Relaxed structures from a DFT study of S substituting for Ir at the metastable form of the coincidence interface of IrAl(110) with O-terminated α-quartz SiO2(0001)

They can include metastable forms and reference structures, such as a clean host or a free molecule. Learned potentials proposed many of the starting structures, and made any amorphous part.

A slab (Al63Ir62O72SSi30), relaxed in r2SCAN with the first 38 atoms held:
228
Lattice="0 8.4671 0 -14.9678 0 0 0 0 36.99" pbc="T T F"
Si -12.256 1.557 15.006
Si -9.775 5.786 15.06
Si -14.774 5.717 15.226
Si -7.332 1.705 15.258
Si -2.222 1.683 15.301
Si -4.748 5.97 15.283
O -13.635 0.93 15.491
O -1.036 4.882 15.821
O -11.019 5.281 15.92
O -5.954 1.797 16.132
O -8.52 5.962 16.1
O -3.39 6.124 16.163
O -8.517 1.455 16.341
O -11.308 1.643 16.339
O -3.344 1.231 16.429
O -0.981 1.627 16.401
O -5.862 5.511 16.428
O -13.757 5.891 16.5
Al -14.227 0.885 17.113
Al -2.142 5.131 17.144
Al -4.931 0.855 17.307
Al -7.631 5.021 17.32
Al -10.831 0.613 17.726
Al -10.921 5.033 17.654
Al -1.972 0.691 17.846
Al -7.91 0.736 17.88
Al -13.835 4.81 17.919
Ir -12.252 2.88 18.032
Al -4.904 4.964 17.968
Ir -9.26 7.102 18.038
Ir -6.34 2.924 18.108
Ir -0.523 2.973 18.095
Ir -9.247 3.054 18.079
Ir -3.344 3.057 18.126
Ir -12.515 7.248 18.087
Ir -3.443 7.165 18.106
Ir -0.326 7.245 18.101
Ir -6.288 7.28 18.102
O -8.825 2.95 6.51
O -11.393 7.229 6.537
O -6.109 7.231 6.504
O -13.982 2.893 6.641
O -3.604 3.05 6.626
O -1.386 7.302 6.617
O -4.645 2.227 7.547
O -7.114 6.482 7.524
O -12.215 6.388 7.645
O -2.3 6.43 7.621
O -9.701 2.216 7.65
O -14.852 2.11 7.752
Si -8.729 3.463 8.04
Si -11.306 7.661 8.093
Si -6.169 7.696 8.05
Si -13.902 3.359 8.189
Si -3.754 3.426 8.19
Si -1.388 7.649 8.196
O -6.808 0.615 8.5
O -9.347 4.848 8.513
O -12.014 0.506 8.65
O -14.562 4.718 8.694
O -4.457 4.768 8.684
O -2.091 0.485 8.782
O -7.457 3.129 8.976
O -9.995 7.359 8.988
O -12.626 3.03 9.116
O -5.002 7.326 9.102
O -0.15 7.267 9.155
O -2.622 3.029 9.271
Si -6.963 1.738 9.64
Si -9.468 5.979 9.653
Si -12.073 1.657 9.775
Si -14.564 5.89 9.8
Si -4.51 5.943 9.781
Si -2.114 1.631 9.91
O -10.606 1.929 10.391
O -5.558 2.006 10.403
O -13.079 6.161 10.366
O -8.036 6.237 10.366
O -3.054 6.185 10.441
O -0.652 1.862 10.549
O -8.055 1.228 10.711
O -10.54 5.472 10.752
O -13.096 1.18 10.941
O -0.588 5.446 11.011
O -5.55 5.531 10.951
O -3.148 1.181 11.081
Si -9.486 1.392 11.43
Si -11.978 5.677 11.451
Si -7.045 5.705 11.532
Si -4.632 1.499 11.631
Si -2.056 5.718 11.627
Si -14.517 1.445 11.66
O -9.901 8.417 12.017
O -12.433 4.271 12.089
O -7.539 4.276 12.092
O -5.274 0.186 12.31
O -2.62 4.383 12.342
O -0.017 0.108 12.435
O -9.354 2.456 12.636
O -11.878 6.802 12.603
O -14.396 2.652 12.725
O -1.999 6.883 12.741
O -4.548 2.645 12.77
O -7.026 6.762 12.761
Si -10.858 7.892 13.214
Si -13.339 3.731 13.31
Si -8.476 3.652 13.254
Si -6.182 7.95 13.445
Si -3.587 3.737 13.457
Si -1.028 7.92 13.506
O -11.647 0.684 13.802
O -9.444 4.783 13.837
O -14.137 4.96 13.962
O -7.189 0.519 14.159
O -1.987 0.581 14.169
O -4.539 4.838 14.159
O -12.412 3.055 14.429
O -9.993 7.245 14.399
O -7.553 3.094 14.464
O -2.668 3.043 14.599
O -5.19 7.35 14.589
O -0.245 7.177 14.692
Ir -9.375 0.671 20.043
Al -13.838 2.77 19.977
Al -10.839 2.797 20.017
Ir -12.361 4.91 20.044
Al -10.864 7.023 19.959
Al -1.871 7.026 20.031
Ir -12.343 0.679 20.076
Ir -6.372 0.693 20.106
Ir -3.381 0.685 20.092
Ir -0.401 0.719 20.091
Al -7.856 2.807 20.061
Al -4.866 2.784 20.084
Al -1.898 2.817 20.118
Ir -9.375 4.924 20.07
Ir -6.379 4.921 20.09
Ir -3.37 4.939 20.137
Ir -0.379 4.913 20.074
Al -13.874 7.049 20.099
Al -7.859 7.017 20.054
Al -4.873 7.048 20.111
Al -13.852 0.696 22.145
Al -10.887 0.684 22.128
Al -7.869 0.684 22.132
Al -13.869 4.917 22.118
Al -10.852 4.924 22.111
Al -7.885 4.924 22.139
Al -4.866 0.687 22.174
Al -1.886 0.692 22.158
Ir -12.361 2.809 22.162
Ir -9.373 2.785 22.163
Ir -6.369 2.8 22.2
Ir -3.385 2.8 22.225
Ir -0.38 2.791 22.197
Al -4.88 4.922 22.157
Al -1.867 4.924 22.166
Ir -12.357 7.02 22.169
Ir -9.379 7.044 22.169
Ir -6.376 7.03 22.196
Ir -3.37 7.033 22.221
Ir -0.395 7.052 22.183
Ir -9.374 0.677 24.25
Ir -12.356 4.911 24.242
Ir -9.376 4.919 24.247
Ir -12.366 0.689 24.267
Ir -6.37 0.675 24.266
Ir -3.371 0.67 24.32
Ir -0.389 0.679 24.294
Al -13.859 2.795 24.291
Al -10.859 2.795 24.281
Al -7.887 2.801 24.252
Al -4.867 2.791 24.343
Al -1.876 2.792 24.322
Ir -6.372 4.91 24.27
Ir -3.377 4.909 24.299
Ir -0.382 4.918 24.251
Al -13.862 7.045 24.275
Al -10.885 7.043 24.291
Al -7.874 7.03 24.283
Al -4.874 7.029 24.307
Al -1.869 7.036 24.322
Ir -6.437 2.792 26.341
Ir -9.386 7.043 26.348
Al -10.838 0.694 26.409
Al -7.878 0.665 26.35
Al -4.897 0.675 26.447
Ir -12.342 2.788 26.35
Ir -9.339 2.806 26.356
Ir -3.387 2.774 26.425
Ir -0.376 2.828 26.366
Al -13.8 4.931 26.355
Al -10.882 4.931 26.367
Al -7.877 4.936 26.373
Al -4.857 4.911 26.432
Al -1.923 4.901 26.425
Ir -6.359 7.03 26.358
Ir -3.364 7.034 26.41
Ir -0.368 7.03 26.368
Ir -12.388 7.075 26.364
Al -13.915 0.695 26.507
Al -1.826 0.719 26.541
Ir -12.383 4.916 28.423
Ir -0.337 4.9 28.357
Ir -9.356 4.985 28.388
Ir -6.428 5.021 28.416
Ir -9.304 0.614 28.459
Ir -6.438 0.562 28.46
Ir -3.505 0.71 28.548
Ir -12.258 0.76 28.471
Al -10.788 2.9 28.55
Al -5.152 2.86 28.463
Al -10.929 6.973 28.546
Al -13.789 2.757 28.596
Ir -3.341 4.815 28.576
Al -7.909 7.036 28.63
Al -4.837 6.957 28.614
Al -1.908 6.986 28.557
Ir -7.875 2.758 28.849
Ir -14.248 7.546 28.785
Ir -1.347 2.375 28.903
S -0.795 0.359 29.819
Al -10.768 0.681 30.346
Al -3.327 2.684 30.336
Al -13.802 5.67 30.251
Al -1.502 4.426 30.383
Al -7.913 4.563 30.359
Al -5.206 0.959 30.458

A slab (Al63Ir63O72Si30), relaxed in r2SCAN with the first 38 atoms held:
228
Lattice="0 8.4671 0 -14.9678 0 0 0 0 36.99" pbc="T T F"
Si -12.256 1.557 15.006
Si -9.775 5.786 15.06
Si -14.774 5.717 15.226
Si -7.332 1.705 15.258
Si -2.222 1.683 15.301
Si -4.748 5.97 15.283
O -13.635 0.93 15.491
O -1.036 4.882 15.821
O -11.019 5.281 15.92
O -5.954 1.797 16.132
O -8.52 5.962 16.1
O -3.39 6.124 16.163
O -8.517 1.455 16.341
O -11.308 1.643 16.339
O -3.344 1.231 16.429
O -0.981 1.627 16.401
O -5.862 5.511 16.428
O -13.757 5.891 16.5
Al -14.227 0.885 17.113
Al -2.142 5.131 17.144
Al -4.931 0.855 17.307
Al -7.631 5.021 17.32
Al -10.831 0.613 17.726
Al -10.921 5.033 17.654
Al -1.972 0.691 17.846
Al -7.91 0.736 17.88
Al -13.835 4.81 17.919
Ir -12.252 2.88 18.032
Al -4.904 4.964 17.968
Ir -9.26 7.102 18.038
Ir -6.34 2.924 18.108
Ir -0.523 2.973 18.095
Ir -9.247 3.054 18.079
Ir -3.344 3.057 18.126
Ir -12.515 7.248 18.087
Ir -3.443 7.165 18.106
Ir -0.326 7.245 18.101
Ir -6.288 7.28 18.102
O -8.824 2.956 6.513
O -11.397 7.234 6.541
O -6.115 7.233 6.512
O -13.981 2.9 6.646
O -3.608 3.052 6.632
O -1.388 7.302 6.624
O -7.12 6.486 7.534
O -4.649 2.233 7.556
O -12.22 6.396 7.649
O -2.304 6.434 7.63
O -9.702 2.221 7.652
O -14.854 2.119 7.755
Si -8.731 3.468 8.044
Si -11.309 7.667 8.096
Si -6.174 7.701 8.058
Si -13.904 3.367 8.193
Si -3.756 3.433 8.196
Si -1.393 7.655 8.202
O -6.812 0.621 8.505
O -9.352 4.852 8.517
O -12.014 0.514 8.652
O -14.562 4.728 8.696
O -4.455 4.778 8.686
O -2.094 0.495 8.781
O -7.461 3.135 8.983
O -9.999 7.363 8.992
O -12.631 3.037 9.124
O -5.007 7.333 9.11
O -0.158 7.274 9.166
O -2.625 3.037 9.279
Si -6.967 1.744 9.645
Si -9.474 5.982 9.657
Si -12.077 1.661 9.78
Si -14.571 5.896 9.806
Si -4.515 5.949 9.786
Si -2.118 1.636 9.914
O -10.611 1.934 10.398
O -5.564 2.012 10.411
O -13.088 6.17 10.376
O -8.044 6.24 10.374
O -3.062 6.195 10.452
O -0.656 1.866 10.554
O -8.06 1.231 10.715
O -10.548 5.474 10.752
O -13.1 1.18 10.944
O -0.596 5.445 11.014
O -5.557 5.53 10.951
O -3.152 1.183 11.083
Si -9.491 1.393 11.434
Si -11.984 5.677 11.455
Si -7.05 5.704 11.535
Si -4.636 1.497 11.635
Si -2.062 5.716 11.632
Si -14.522 1.443 11.662
O -9.906 8.416 12.016
O -12.44 4.269 12.088
O -7.543 4.272 12.092
O -5.279 0.18 12.306
O -2.63 4.377 12.337
O -0.026 0.103 12.43
O -9.357 2.452 12.644
O -11.88 6.797 12.612
O -14.399 2.645 12.732
O -4.552 2.635 12.782
O -7.029 6.757 12.768
O -2.002 6.872 12.755
Si -10.859 7.89 13.217
Si -8.479 3.65 13.256
Si -13.342 3.728 13.312
Si -6.184 7.948 13.446
Si -3.591 3.734 13.459
Si -1.03 7.917 13.509
O -11.648 0.682 13.804
O -9.446 4.782 13.838
O -14.14 4.957 13.963
O -7.189 0.518 14.16
O -1.987 0.581 14.17
O -4.541 4.837 14.16
O -12.41 3.055 14.428
O -9.99 7.246 14.4
O -7.553 3.095 14.465
O -2.667 3.044 14.601
O -5.189 7.351 14.589
O -0.241 7.179 14.694
Ir -9.372 0.672 20.043
Al -13.837 2.77 19.976
Al -10.836 2.798 20.016
Ir -12.359 4.911 20.042
Al -10.862 7.024 19.958
Al -1.871 7.027 20.03
Ir -12.34 0.68 20.075
Ir -6.37 0.694 20.109
Ir -3.38 0.685 20.095
Ir -0.401 0.719 20.09
Al -7.854 2.807 20.062
Al -4.866 2.784 20.084
Al -1.898 2.817 20.117
Ir -9.371 4.925 20.069
Ir -6.377 4.922 20.091
Ir -3.37 4.94 20.138
Ir -0.378 4.915 20.072
Al -7.856 7.018 20.054
Al -4.873 7.05 20.112
Al -13.872 7.051 20.098
Al -13.85 0.699 22.143
Al -10.882 0.687 22.126
Al -7.866 0.687 22.134
Al -13.865 4.918 22.113
Al -10.847 4.926 22.108
Al -7.882 4.924 22.14
Al -4.862 0.689 22.181
Al -1.883 0.693 22.16
Ir -12.355 2.811 22.158
Ir -9.368 2.787 22.163
Ir -6.365 2.801 22.203
Ir -3.384 2.801 22.226
Ir -0.378 2.793 22.192
Al -4.88 4.922 22.158
Al -1.867 4.925 22.163
Ir -12.353 7.023 22.166
Ir -9.374 7.046 22.168
Ir -6.373 7.031 22.198
Ir -3.368 7.034 22.226
Ir -0.394 7.054 22.181
Ir -12.348 4.915 24.233
Ir -9.372 4.921 24.248
Ir -0.382 4.918 24.238
Ir -12.36 0.693 24.264
Ir -9.37 0.681 24.252
Ir -6.367 0.677 24.271
Ir -3.364 0.672 24.332
Ir -0.383 0.686 24.294
Al -13.846 2.799 24.275
Al -10.855 2.799 24.283
Al -7.882 2.803 24.259
Al -1.879 2.788 24.316
Ir -6.369 4.91 24.273
Ir -3.377 4.906 24.303
Al -13.859 7.047 24.268
Al -10.875 7.046 24.285
Al -7.872 7.033 24.285
Al -4.872 7.032 24.308
Al -1.863 7.042 24.323
Al -4.864 2.789 24.352
Ir -0.374 2.837 26.343
Al -13.793 4.931 26.329
Ir -9.381 7.049 26.348
Ir -12.372 7.065 26.346
Al -10.842 0.697 26.41
Al -7.876 0.668 26.358
Ir -12.343 2.801 26.353
Ir -9.338 2.808 26.362
Ir -6.43 2.793 26.352
Al -10.879 4.932 26.375
Al -7.879 4.937 26.374
Al -4.863 4.908 26.43
Al -1.923 4.912 26.416
Ir -6.356 7.033 26.358
Ir -3.36 7.043 26.414
Ir -0.354 7.026 26.357
Al -13.894 0.69 26.487
Al -4.894 0.676 26.457
Ir -3.369 2.763 26.458
Al -1.796 0.693 26.604
Ir -0.318 4.961 28.33
Ir -12.421 4.954 28.425
Ir -9.358 4.996 28.392
Ir -6.437 5.024 28.415
Ir -9.314 0.622 28.46
Ir -6.44 0.572 28.467
Ir -12.26 0.793 28.478
Al -10.803 2.932 28.549
Al -5.164 2.863 28.512
Al -10.938 6.987 28.542
Ir -3.5 0.74 28.608
Al -13.855 2.754 28.6
Ir -3.364 4.798 28.558
Al -1.985 6.943 28.588
Al -7.913 7.046 28.629
Al -4.859 6.966 28.61
Ir -1.476 2.535 28.77
Ir -14.177 7.506 28.776
Ir -7.883 2.765 28.861
Ir -0.95 0.336 29.687
Al -13.862 5.659 30.31
Al -10.766 0.713 30.356
Al -3.307 2.659 30.435
Al -1.532 4.499 30.372
Al -7.921 4.568 30.367
Al -5.22 0.958 30.479

A slab (Al63Ir62O72SSi30), relaxed in r2SCAN with the first 38 atoms held:
228
Lattice="0 8.4671 0 -14.9678 0 0 0 0 36.99" pbc="T T F"
Si -12.256 1.557 15.006
Si -9.775 5.786 15.06
Si -14.774 5.717 15.226
Si -7.332 1.705 15.258
Si -2.222 1.683 15.301
Si -4.748 5.97 15.283
O -13.635 0.93 15.491
O -1.036 4.882 15.821
O -11.019 5.281 15.92
O -5.954 1.797 16.132
O -8.52 5.962 16.1
O -3.39 6.124 16.163
O -8.517 1.455 16.341
O -11.308 1.643 16.339
O -3.344 1.231 16.429
O -0.981 1.627 16.401
O -5.862 5.511 16.428
O -13.757 5.891 16.5
Al -14.227 0.885 17.113
Al -2.142 5.131 17.144
Al -4.931 0.855 17.307
Al -7.631 5.021 17.32
Al -10.831 0.613 17.726
Al -10.921 5.033 17.654
Al -1.972 0.691 17.846
Al -7.91 0.736 17.88
Al -13.835 4.81 17.919
Ir -12.252 2.88 18.032
Al -4.904 4.964 17.968
Ir -9.26 7.102 18.038
Ir -6.34 2.924 18.108
Ir -0.523 2.973 18.095
Ir -9.247 3.054 18.079
Ir -3.344 3.057 18.126
Ir -12.515 7.248 18.087
Ir -3.443 7.165 18.106
Ir -0.326 7.245 18.101
Ir -6.288 7.28 18.102
O -8.825 2.951 6.511
O -11.393 7.23 6.538
O -6.11 7.23 6.506
O -13.981 2.894 6.642
O -3.603 3.051 6.626
O -1.386 7.302 6.617
O -4.644 2.228 7.547
O -7.115 6.483 7.525
O -12.215 6.389 7.645
O -2.301 6.431 7.622
O -9.701 2.216 7.651
O -14.852 2.111 7.752
Si -8.73 3.463 8.041
Si -11.306 7.662 8.094
Si -6.169 7.696 8.052
Si -13.902 3.36 8.189
Si -3.754 3.427 8.191
Si -1.388 7.649 8.197
O -6.808 0.616 8.5
O -9.348 4.849 8.514
O -12.014 0.507 8.65
O -14.562 4.719 8.694
O -4.458 4.768 8.685
O -2.092 0.486 8.782
O -7.458 3.129 8.978
O -9.996 7.359 8.99
O -12.626 3.031 9.117
O -5.003 7.326 9.104
O -0.15 7.267 9.156
O -2.622 3.03 9.272
Si -6.963 1.738 9.641
Si -9.468 5.979 9.654
Si -12.073 1.657 9.776
Si -14.565 5.891 9.801
Si -4.511 5.943 9.782
Si -2.114 1.631 9.911
O -10.606 1.93 10.392
O -5.558 2.006 10.404
O -13.08 6.162 10.367
O -8.036 6.238 10.367
O -3.054 6.185 10.442
O -0.652 1.862 10.549
O -8.055 1.227 10.712
O -10.54 5.472 10.753
O -13.096 1.181 10.942
O -0.588 5.446 11.012
O -5.55 5.531 10.952
O -3.148 1.181 11.081
Si -9.486 1.392 11.43
Si -11.978 5.677 11.452
Si -7.045 5.705 11.532
Si -4.632 1.498 11.632
Si -2.056 5.717 11.627
Si -14.517 1.444 11.66
O -9.902 8.417 12.017
O -12.434 4.27 12.088
O -7.54 4.275 12.091
O -5.275 0.184 12.309
O -2.622 4.381 12.341
O -0.018 0.107 12.434
O -9.354 2.455 12.637
O -11.879 6.8 12.605
O -14.397 2.651 12.726
O -1.999 6.881 12.743
O -4.548 2.643 12.772
O -7.027 6.761 12.763
Si -10.858 7.892 13.215
Si -13.34 3.73 13.31
Si -8.477 3.651 13.254
Si -6.182 7.95 13.445
Si -3.588 3.737 13.457
Si -1.029 7.92 13.506
O -11.647 0.684 13.802
O -9.444 4.783 13.837
O -14.137 4.96 13.962
O -7.189 0.519 14.159
O -1.986 0.581 14.169
O -4.54 4.838 14.159
O -12.412 3.055 14.429
O -9.993 7.245 14.4
O -7.553 3.095 14.464
O -2.668 3.043 14.6
O -5.19 7.35 14.589
O -0.244 7.177 14.693
Ir -9.373 0.671 20.042
Al -13.837 2.772 19.977
Al -10.837 2.8 20.019
Ir -12.361 4.909 20.039
Al -10.863 7.022 19.955
Al -7.857 7.015 20.05
Al -1.872 7.024 20.03
Ir -12.338 0.681 20.07
Ir -6.375 0.693 20.11
Ir -3.384 0.686 20.089
Ir -0.4 0.718 20.094
Al -7.856 2.807 20.063
Al -4.866 2.783 20.084
Al -1.897 2.818 20.12
Ir -9.377 4.923 20.071
Ir -6.378 4.92 20.093
Ir -3.364 4.938 20.138
Ir -0.376 4.913 20.084
Al -13.873 7.047 20.096
Al -4.872 7.047 20.11
Al -13.842 0.702 22.128
Al -10.874 0.689 22.121
Al -7.872 0.686 22.14
Al -1.892 0.694 22.145
Al -13.861 4.918 22.132
Al -10.859 4.924 22.123
Al -7.893 4.919 22.138
Ir -12.354 7.017 22.15
Al -4.877 0.686 22.176
Ir -12.359 2.818 22.157
Ir -9.371 2.785 22.168
Ir -6.369 2.799 22.207
Ir -3.385 2.8 22.223
Ir -0.376 2.798 22.206
Al -4.873 4.92 22.151
Al -1.856 4.923 22.185
Ir -9.375 7.043 22.162
Ir -6.381 7.026 22.194
Ir -3.365 7.032 22.217
Ir -0.39 7.049 22.191
Ir -12.355 0.69 24.219
Ir -9.371 0.677 24.267
Ir -6.386 0.666 24.286
Ir -3.374 0.667 24.298
Ir -0.383 0.689 24.278
Al -13.846 2.82 24.307
Al -10.878 2.804 24.285
Al -7.874 2.785 24.271
Al -4.869 2.782 24.35
Al -1.882 2.801 24.313
Ir -12.359 4.933 24.253
Ir -9.373 4.909 24.251
Ir -6.375 4.906 24.263
Ir -3.376 4.91 24.292
Ir -0.364 4.917 24.304
Al -13.852 7.035 24.267
Al -10.858 7.042 24.254
Al -7.886 7.037 24.281
Al -4.893 7.031 24.281
Al -1.856 7.03 24.328
Ir -9.339 2.793 26.34
Ir -12.366 2.883 26.346
Al -7.858 4.924 26.344
Ir -9.383 7.028 26.341
Ir -3.417 7.032 26.348
Ir -12.35 7.118 26.297
Al -13.879 0.718 26.36
Al -10.843 0.724 26.423
Al -4.925 0.687 26.421
Al -1.841 0.685 26.429
Ir -6.42 2.771 26.384
Ir -3.354 2.772 26.429
Ir -0.402 2.839 26.414
Al -10.918 4.918 26.431
Al -4.893 4.886 26.37
Al -1.88 4.921 26.426
Ir -6.386 7.033 26.369
Ir -0.333 7.026 26.398
Al -7.919 0.668 26.499
Al -13.703 4.988 26.628
Ir -9.301 4.907 28.332
Ir -12.434 0.938 28.375
Ir -6.405 4.901 28.392
Ir -3.416 4.907 28.423
Al -10.907 6.763 28.433
Al -2.019 6.998 28.441
Ir -0.351 0.47 28.509
Ir -3.404 0.636 28.451
Al -10.706 2.806 28.538
Ir -0.391 5.038 28.482
Ir -9.536 0.503 28.6
Ir -6.337 0.577 28.564
Al -14.102 2.784 28.633
Al -4.938 2.822 28.572
Al -4.911 6.918 28.578
Al -7.888 7.019 28.625
Ir -7.944 2.649 28.84
Ir -13.409 6.874 28.788
Ir -1.779 2.757 28.973
Al -11.436 0.072 30.335
Al -7.885 4.482 30.328
Al -1.942 4.75 30.369
Al -4.829 0.581 30.497
Al -1.927 0.823 30.468
Al -0.189 7.101 30.5
S -12.9 6.882 31.106

A slab (Al63Ir63O72Si30), relaxed in r2SCAN with the first 38 atoms held:
228
Lattice="0 8.4671 0 -14.9678 0 0 0 0 36.99" pbc="T T F"
Si -12.256 1.557 15.006
Si -9.775 5.786 15.06
Si -14.774 5.717 15.226
Si -7.332 1.705 15.258
Si -2.222 1.683 15.301
Si -4.748 5.97 15.283
O -13.635 0.93 15.491
O -1.036 4.882 15.821
O -11.019 5.281 15.92
O -5.954 1.797 16.132
O -8.52 5.962 16.1
O -3.39 6.124 16.163
O -8.517 1.455 16.341
O -11.308 1.643 16.339
O -3.344 1.231 16.429
O -0.981 1.627 16.401
O -5.862 5.511 16.428
O -13.757 5.891 16.5
Al -14.227 0.885 17.113
Al -2.142 5.131 17.144
Al -4.931 0.855 17.307
Al -7.631 5.021 17.32
Al -10.831 0.613 17.726
Al -10.921 5.033 17.654
Al -1.972 0.691 17.846
Al -7.91 0.736 17.88
Al -13.835 4.81 17.919
Ir -12.252 2.88 18.032
Al -4.904 4.964 17.968
Ir -9.26 7.102 18.038
Ir -6.34 2.924 18.108
Ir -0.523 2.973 18.095
Ir -9.247 3.054 18.079
Ir -3.344 3.057 18.126
Ir -12.515 7.248 18.087
Ir -3.443 7.165 18.106
Ir -0.326 7.245 18.101
Ir -6.288 7.28 18.102
O -8.827 2.951 6.51
O -11.394 7.232 6.537
O -6.117 7.226 6.508
O -13.983 2.893 6.642
O -3.608 3.047 6.628
O -1.39 7.298 6.619
O -7.118 6.476 7.53
O -9.701 2.212 7.649
O -4.646 2.224 7.551
O -12.215 6.389 7.643
O -2.302 6.426 7.625
O -14.852 2.109 7.753
Si -8.731 3.459 8.042
Si -11.305 7.66 8.093
Si -6.173 7.691 8.054
Si -13.902 3.358 8.19
Si -3.755 3.423 8.193
Si -1.389 7.646 8.198
O -6.812 0.609 8.506
O -9.353 4.841 8.521
O -12.014 0.502 8.656
O -14.561 4.717 8.697
O -4.458 4.764 8.688
O -2.092 0.483 8.783
O -7.457 3.126 8.976
O -9.993 7.355 8.986
O -12.625 3.029 9.116
O -5.003 7.323 9.104
O -0.15 7.265 9.155
O -2.621 3.027 9.272
Si -6.963 1.736 9.642
Si -9.468 5.977 9.655
Si -12.072 1.656 9.777
Si -14.564 5.89 9.801
Si -4.511 5.941 9.783
Si -2.114 1.628 9.912
O -10.605 1.93 10.392
O -5.558 2.005 10.404
O -13.08 6.162 10.368
O -8.036 6.236 10.367
O -3.055 6.185 10.444
O -0.652 1.859 10.55
O -8.054 1.229 10.717
O -10.54 5.476 10.757
O -13.094 1.182 10.944
O -0.589 5.445 11.013
O -5.55 5.53 10.954
O -3.148 1.179 11.082
Si -9.487 1.392 11.432
Si -11.979 5.677 11.454
Si -7.045 5.704 11.533
Si -4.632 1.497 11.632
Si -2.056 5.717 11.629
Si -14.517 1.444 11.661
O -9.904 8.416 12.016
O -12.435 4.27 12.089
O -7.541 4.273 12.091
O -5.275 0.184 12.309
O -2.62 4.381 12.343
O -0.016 0.106 12.436
O -9.356 2.453 12.641
O -11.882 6.8 12.608
O -14.398 2.651 12.726
O -1.999 6.882 12.743
O -4.548 2.643 12.772
O -7.028 6.76 12.764
Si -10.859 7.891 13.215
Si -13.341 3.73 13.311
Si -8.478 3.65 13.255
Si -6.183 7.949 13.445
Si -3.588 3.737 13.457
Si -1.028 7.92 13.507
O -11.646 0.683 13.803
O -9.445 4.782 13.838
O -14.138 4.96 13.962
O -7.19 0.518 14.16
O -1.986 0.582 14.168
O -4.541 4.838 14.159
O -12.411 3.055 14.429
O -9.992 7.245 14.399
O -7.552 3.095 14.464
O -2.669 3.043 14.601
O -5.19 7.35 14.589
O -0.244 7.178 14.694
Ir -9.376 0.668 20.047
Al -13.832 2.767 19.979
Al -10.837 2.795 20.022
Al -10.863 7.018 19.96
Al -1.866 7.021 20.027
Ir -12.335 0.674 20.081
Ir -6.381 0.694 20.105
Ir -3.382 0.684 20.081
Ir -0.392 0.714 20.091
Al -7.862 2.807 20.063
Al -4.868 2.783 20.08
Al -1.893 2.815 20.116
Ir -12.357 4.902 20.051
Ir -9.381 4.922 20.076
Ir -6.385 4.92 20.09
Ir -3.365 4.939 20.131
Ir -0.368 4.908 20.081
Al -13.866 7.041 20.098
Al -7.863 7.014 20.053
Al -4.878 7.046 20.106
Al -13.836 0.692 22.137
Al -10.873 0.681 22.134
Al -7.879 0.685 22.141
Al -1.879 0.691 22.136
Al -13.852 4.909 22.136
Al -10.854 4.917 22.136
Al -7.901 4.921 22.144
Al -4.88 4.922 22.14
Al -4.879 0.688 22.152
Ir -12.352 2.805 22.18
Ir -9.374 2.783 22.177
Ir -6.377 2.802 22.2
Ir -3.385 2.8 22.206
Ir -0.364 2.792 22.198
Al -1.854 4.919 22.166
Ir -12.348 7.005 22.178
Ir -9.382 7.041 22.177
Ir -6.387 7.028 22.193
Ir -3.367 7.034 22.201
Ir -0.381 7.038 22.186
Ir -12.346 0.672 24.263
Ir -9.375 0.679 24.278
Ir -6.377 0.675 24.266
Ir -3.383 0.677 24.267
Ir -0.366 0.676 24.266
Al -13.838 2.794 24.318
Al -10.864 2.796 24.314
Al -7.876 2.797 24.276
Al -4.879 2.795 24.323
Al -1.872 2.794 24.285
Ir -12.349 4.905 24.296
Ir -9.381 4.914 24.273
Ir -6.383 4.917 24.26
Ir -3.376 4.909 24.265
Ir -0.36 4.907 24.284
Al -13.838 7.029 24.28
Al -10.864 7.032 24.307
Al -7.897 7.037 24.295
Al -4.883 7.033 24.274
Al -1.868 7.03 24.291
Al -1.872 0.676 26.345
Al -4.889 4.908 26.342
Ir -3.4 7.04 26.336
Ir -0.366 7.041 26.339
Al -13.809 0.698 26.44
Al -7.854 0.682 26.396
Al -4.9 0.695 26.407
Ir -12.349 2.829 26.419
Ir -9.328 2.818 26.364
Ir -6.402 2.799 26.378
Ir -3.36 2.786 26.396
Ir -0.404 2.801 26.383
Al -7.864 4.94 26.374
Al -1.889 4.924 26.373
Ir -9.387 7.045 26.382
Ir -6.371 7.049 26.359
Ir -12.374 7.07 26.404
Al -10.865 0.701 26.465
Al -13.759 4.939 26.512
Al -10.921 4.932 26.506
Ir -3.35 0.621 28.43
Ir -0.397 0.597 28.428
Ir -9.3 4.99 28.39
Ir -6.363 4.974 28.394
Ir -3.424 4.966 28.387
Ir -0.409 4.981 28.392
Ir -9.308 0.632 28.458
Ir -6.301 0.642 28.528
Al -1.908 7.018 28.505
Ir -12.333 0.962 28.64
Al -14.003 2.852 28.551
Al -10.657 2.869 28.568
Al -4.908 2.851 28.552
Al -10.941 6.893 28.597
Al -4.884 6.995 28.562
Al -7.841 7.072 28.62
Ir -13.777 6.9 28.707
Ir -1.862 2.808 28.824
Ir -7.85 2.779 28.857
Al -1.946 4.661 30.311
Al -7.839 4.597 30.36
Al -14.116 0.278 30.499
Al -10.467 0.491 30.527
Al -4.756 0.656 30.481
Al -1.919 1.069 30.507
Ir -12.179 7.396 30.667
